Crystal; System; Functional; Remark; Result
a-HfO₂ (6.7 OH/nm²); "reaction O-H* + Hf(NO3)4 → O-Hf(NO3)3* + HNO3 at a full inhibitor layer of aniline (bound by aniline + OH* → C6H6N* + H2O; 4.2 per nm²), less one molecule per cell,, 1.19 nm² supercell"; rev-vdW-DF2//r2SCAN+rVV10; "not checked against measurements; from a constrained structure, not a true saddle; one patch of a glass that a learned potential made"; "apparent activation energy relative to the separated reactants -0.06 eV; transition-state energy relative to the adsorbed state 0.56 eV; ΔE_TS = E_TS(with inhibitor) − E_TS(without inhibitor), best site on each surface 1.08 eV"
bare Cu(111) surface; "reaction C5H7N2* + H2O → IMe + OH* at a full inhibitor layer of 1,3-dimethylimidazol-2-ylidene (bound by IMe → C5H7N2* + ½ H2; 3.4 per nm²), cell footprint 1.48 nm², gas pressure set to 10 Pa"; transition-state theory on optB88-vdW//r2SCAN+rVV10; "r2SCAN+rVV10 missed its lab check on layers' densities and losses; the loss may only thin the layer"; "lg(r_net / s⁻¹) per site, competing pathways excluded, T = 150 °C -4.1; lg(r_net / s⁻¹) per site, competing pathways excluded, T = 250 °C -3.2; lg(r_net / s⁻¹) per site, competing pathways excluded, T = 350 °C -2.6; lg(r_net / s⁻¹) per site, competing pathways excluded, T = 450 °C -2.1"
clean TiN (100) facet; "(cyclopentadienyl)tris(dimethylamido)zirconium adsorbed on a full inhibitor layer of butanethiol (bound by BuSH → C4H9S* + ½ H2; 5.6 per nm²), 1.78 nm² supercell"; r2SCAN+rVV10; the reference layer relaxed to a lower form; "shortest H(molecule)–H(inhibitor) distance 2.16 angstrom; z-position of the precursor Zr relative to the top heavy atom of the undisturbed layer 4.1 angstrom; adsorbate net charge from Bader analysis 0.01 e"
a-SiO₂ (4.1 OH/nm²); "tricarbonyl(trimethylenemethane)ruthenium adsorbed on a full inhibitor layer of 1,3-diisopropylimidazol-2-ylidene (bound by IiPr + H* → C9H17N2*; 0.7 per nm²), 1.45 nm² supercell"; transition-state theory on r2SCAN+rVV10; "not checked against measurements; one patch of a glass that a learned potential made; the slab has a lower form; with estimated vibrations"; "activation energy of non-dissociative desorption at 250 °C (Arrhenius) 0.56 eV; log10 of the prefactor of molecular desorption in s⁻¹ at 250 °C 17.6; log10 of the molecular desorption rate constant in s⁻¹ at 150 °C 10.8; log10 of the molecular desorption rate constant in s⁻¹ at 250 °C 12.1; log10 of the molecular desorption rate constant in s⁻¹ at 350 °C 13.0"
bare W(110); "reaction SiH(NMe2)3 → SiH(NMe2)2* + NMe2* (SiH(NMe2)3 = tris(dimethylamino)silane) at a full inhibitor layer of butanethiol (bound by BuSH → C4H9S* + ½ H2; 6.1 per nm²), 1.48 nm² cell, gas at 10 Pa"; transition-state theory on rev-vdW-DF2//r2SCAN+rVV10; "not checked against measurements; from a constrained structure, not a true saddle; with estimated vibrations"; log10 of the forward rate constant from the adsorbed state (s⁻¹) at 250 °C -82.6
NH₂- and H-passivated Si(100)-(2×1) with one of each on every dimer and the NH₂ groups lined up on a single side of the row; MoOCl4 adsorbed, 1.18 nm² supercell; r2SCAN+rVV10; an electron probably moves on adsorption; "shortest Mo–N distance between the molecule and the surface (Mo in the molecule, N in the surface) 2.46 angstrom; shortest Cl–H distance between the molecule and the surface (Cl in the molecule, H in the surface) 2.46 angstrom; maximum Mo-Cl bond strain in the molecule on adsorption 5 %"
bare Mo(110) surface; "MoCl5 adsorbed on a full inhibitor layer of hexanethiol (bound by HexSH → C6H13S* + ½ H2; 5.9 per nm²), less one molecule per cell,, 1.54 nm² supercell"; r2SCAN+rVV10; "not checked against measurements; it binds more strongly between the inhibitors; the adsorbed precursor is ionized, so this holds only at about one per cell; the reference layer relaxed to a lower form"; energy change on adsorption of the intact molecule (negative if bound) -1.80 eV
Al₂O₃ (amorphous, bare surface); "reaction Ru(dmbd)(CO)3 → RuC9H10O3* (in which its C bonds to the surface's O; Ru(dmbd)(CO)3 = tricarbonyl(2,3-dimethylbutadiene)ruthenium), cell footprint 1.11 nm², gas pressure set to 10 Pa"; transition-state theory on r2SCAN+rVV10; "this method missed its lab check on sticking probabilities; one patch of a glass that a learned potential made"; "Arrhenius E_a of the reaction from the adsorbed state at 250 °C 0.47 eV; lg(A/s⁻¹) for the forward reaction of the adsorbed reactant, T = 250 °C 13.0; log10 of the forward rate constant from the adsorbed state (s⁻¹) at 250 °C 8.5; log10 of the backward rate constant (s⁻¹) at 250 °C 7.9; log10(forward TOF / s⁻¹) at 250 °C, without the back reaction 3.9"
a-Si₃N₄ with 4.3 NH₂/nm² and 4.3 NH/nm²; "reaction N-H* + Ru(EtCp)2 → N-Ru(EtCp)* + EtCpH (Ru(EtCp)2 = bis(ethylcyclopentadienyl)ruthenium) at a full inhibitor layer of 1,2-ethanedithiol (bound by ethanedithiol + NH2* → C2H5S2* + NH3; 3.4 per nm²), cell footprint 1.16 nm², gas pressure set to 10 Pa"; transition-state theory on optB88-vdW//r2SCAN+rVV10; "not checked against measurements; an unconfirmed saddle; crowded by its periodic images; its edge-sharing tetrahedra may be unusually reactive; one patch of a glass that a learned potential made; the reference layer relaxed to a lower form; the slab has a lower form; with estimated vibrations"; log10 of the forward rate constant from the adsorbed state (s⁻¹) at 250 °C -16.3
hydroxylated rutile SnO2(110), with 4.7 terminal OH and 4.7 bridging OH per nm²; reaction O-H* + RuCp2 → O-Ru(C5H5)* + CpH (RuCp2 = bis(cyclopentadienyl)ruthenium), 1.29 nm² cell; HSE06-D3(BJ)//r2SCAN+rVV10; "not checked against measurements; other bonds change too; sensitive to the slab's thickness"; "adsorbed-product state energy with respect to the isolated reactants 0.72 eV; reaction energy to the fully separated products, referenced to the separated reactants 1.92 eV; gaseous product desorption energy 1.21 eV"
disordered RuO2 layer on Ru(0001), with 3.8 OH per nm² (a model of ruthenium's native oxide); inhibitor layer of butylphosphonic acid (bound by BuPO3H2 + OH* → PC4H10O3* + H2O), 1.57 nm² cell; optB88-vdW//r2SCAN+rVV10; "r2SCAN+rVV10 missed its lab check on layers' densities and losses; its electronic state is in doubt; one patch of a glass that a learned potential made; sensitive to the site"; mean reaction energy of the molecules added between 0 and 0.6 per nm² -1.79 eV
bare Ru(0001) surface; reaction AlHMe2 → AlHMe* + Me* (AlHMe2 = hydridodimethylaluminium), 1.01 nm² supercell; optB88-vdW//r2SCAN+rVV10; "not checked against measurements; other bonds change too"; annealed-surface reaction energy, separated reactants to adsorbed products -3.10 eV
wurtzite CoO(0001) with 5.7 bridging OH per nm² (a model of cobalt's native oxide), carrying the product of Ru(tmm)(CO)3 → C7H5O3Ru* + H* (by C-H scission, and then H2O leaves to the gas, taking the surface's OH with it); reaction Ru(CO)3(C4H5)* + H2 → Ru(CO)2(C4H5)(H2)* + CO, cell footprint 1.40 nm², gas pressure set to 10 Pa; transition-state theory on rev-vdW-DF2//r2SCAN+rVV10; "not checked against measurements; a lower path may exist; the precursor's own reaction is doubtful; this method nearly closes the oxide's gap"; "Arrhenius E_a of the reaction from the adsorbed state at 250 °C 1.28 eV; log10 of the forward rate constant from the adsorbed state (s⁻¹) at 250 °C -1.2; log10 of the backward rate constant (s⁻¹) at 250 °C 7.2; log10 of the probability of reaction per gas-surface collision at 250 °C -15.4"
hydroxylated m-ZrO₂(-111) with 4.5 × 10¹⁴ bridging OH/cm²; reaction Ru(acac)3 → Ru(acac)2* + acac* (Ru(acac)3 = tris(acetylacetonato)ruthenium), 1.33 nm² supercell; HSE06-D3(BJ)//r2SCAN+rVV10; not checked against measurements; adsorbed-product state energy with respect to the isolated reactants -2.24 eV
bare Pt(111) surface; "reaction Hf(NMe2)4 → Hf(NMe2)3* + NMe2* (Hf(NMe2)4 = tetrakis(dimethylamido)hafnium) at a full inhibitor layer of butylphosphonic acid (bound by BuPO3H2 → PC4H10O3* + ½ H2; 4.8 per nm²), 1.67 nm² supercell"; optB88-vdW//r2SCAN+rVV10; "not checked against measurements; a surface atom is drawn up, over an unknown barrier; from a constrained structure, not a true saddle; the inhibitors move aside, over an unknown barrier"; "apparent activation energy relative to the separated reactants 2.15 eV; transition-state energy relative to the adsorbed state 3.53 eV; ΔE_TS = E_TS(with inhibitor) − E_TS(without inhibitor), best site on each surface 4.81 eV"